Computed values

BiSbSe3 (P-1) was studied in r2SCAN (remark: doubtful), where its average electron effective mass equals 0.17 mₑ.